zinc beryllium selenide (ZnBe2Se3) [P3m1]; DD-r2SCANH with spin-orbit coupling; excess of the least direct gap over the band gap by DD-r2SCANH: 0.60 eV
strontium copper oxide (SrCuO2) [Cmcm]; r2SCANh; largest atomic moment: 0.62 μB; magnetisation: 0.00 T
K2NaTeSe2Cl [Amm2]; r2SCAN+rVV10; formation energy: -1.3 eV per atom
barium aluminum thorium oxide (Ba3Al2ThO8) [P21]; GGA-PBEsol; bulk modulus: 83 GPa
thallium mercury indium oxide (Tl2HgInO4) [P4/mmm]; r2SCAN meta-GGA; width of the clear window above the lowest plasmon: 0.63 eV; width of the hyperbolic range of photon energy: 0.00 eV; chroma C*: 48; lightness L*: 40; redness a*: 47; yellowness b*: -9
molybdenum osmium boride (MoOsB4) [Pmma]; r2SCAN meta-GGA; magnetic moment: 0.0 μB per atom
Si2 Te1 [Cmcm]; r2SCAN+rVV10; magnetic moment: 0.0 μB per atom
Sr2Al2TiGeO6(BO3)2 [R-3], temperature: 300; Boltzmann equation in the hybrid HSE06; mean width of the phonons, as a share of their frequency, in HSE06 at 300 K: 2.0 %; share of the lattice thermal conductivity that is tunnelling between modes at 300 K by the Boltzmann equation in HSE06: 11.79 %